Calculated properties

MgTiCuZn (F-43m), +3% biaxial strain in the (110) plane by SevenNet-l3i5 (machine-learned potential) → min. optical phonon freq. at Γ (imag. as negative) 100.4 cm⁻¹
MgTe (R3m), +0.5% (0001) biaxial strain by r2SCAN meta-GGA → min. optical phonon freq. at Γ (imag. as negative) 37.96 cm⁻¹, orientation-averaged phonon thermal conductivity at 300 K 14.78 W/m-K, κL (⊥ c, 300 K) 14.93 W/m-K, lattice thermal conductivity parallel to c (300 K) 14.48 W/m-K, orientation-averaged phonon thermal conductivity at 300 K for isotopically pure material 15.69 W/m-K
ordered Sn0.3Si0.7 (R3m), using the Ge3Si7 cell parameters by r2SCAN meta-GGA → min. optical phonon freq. at Γ (imag. as negative) 27.66 cm⁻¹
SrLaZnNbO6 (P1) by HSE06 hybrid DFT (remark: doubtful) → min. optical phonon freq. at Γ (imag. as negative) 20.05 cm⁻¹
TiPdCuIn (F-43m) by PET-OMat-S (machine-learned potential) → min. optical phonon freq. at Γ (imag. as negative) 108.3 cm⁻¹
HfNbO4 (I41md) by HSE06 hybrid DFT (remark: doubtful: the run may have ended in a false, metastable or unconverged electronic or spin state) → min. optical phonon freq. at Γ (imag. as negative) 45.35 cm⁻¹
Cu2ZnI4 (I-42m) by DFT (PBEsol) → min. optical phonon freq. at Γ (imag. as negative) 51.13 cm⁻¹, orientationally averaged electronic relative permittivity εr,∞ 5.828, isotropically averaged refractive index n(λ → ∞) 2.414, signed birefringence (nε − nω) 0.010
Gd2S3-type Sc2O3 by r2SCAN meta-GGA → min. optical phonon freq. at Γ (imag. as negative) 94.06 cm⁻¹, orientationally averaged electronic relative permittivity εr,∞ 5.148, isotropically averaged refractive index n(λ → ∞) 2.269; vs observed: Sc2O3 (Ia-3): electronic permittivity = 4 (from n squared), refractive index = 1.91